Within PBEsol on rescaled r²SCAN geometries, the point defect O(i) in molybdenum disilicide (MoSi2) [I4/mmm] (under 1 bar of O2, if no compound forms) (remark: not checked against measurements) is found to have a log10 of the equilibrium concentration of dissolved O in atoms per host atom at 100 °C of -17.6, a log10 of the equilibrium concentration of dissolved O in atoms per host atom at 400 °C of -11.9 and a log10 of the equilibrium concentration of dissolved O in atoms per host atom at 800 °C of -9.2.
The point defect O(i) in zirconium carbide (ZrC) [Fm-3m] (O takes a site of C and pushes that atom out, under 1 bar of O2, if no compound forms) was studied in RPBE on rescaled r²SCAN geometries (remark: not checked against measurements; beyond the dilute limit, so only a formal value), where its log10 of the equilibrium concentration of dissolved O in atoms per host atom at 100 °C equals 6.3, its log10 of the equilibrium concentration of dissolved O in atoms per host atom at 400 °C equals 2.0 and its log10 of the equilibrium concentration of dissolved O in atoms per host atom at 800 °C equals 0.1.
The point defect O(i) in titanium silicon carbide (Ti3SiC2) [P63/mmc] (O takes a site of C and pushes that atom out, under 1 bar each of H2O and H2, if no compound forms) was studied in PBEsol on rescaled r²SCAN geometries (remark: not checked against measurements; the lowest interstitial has a host atom off its site, which may take a high barrier to reach; beyond the dilute limit, so only a formal value), where its log10 of the equilibrium concentration of dissolved O in atoms per host atom at 100 °C equals 0.6, its log10 of the equilibrium concentration of dissolved O in atoms per host atom at 400 °C equals -0.6 and its log10 of the equilibrium concentration of dissolved O in atoms per host atom at 800 °C equals -0.9.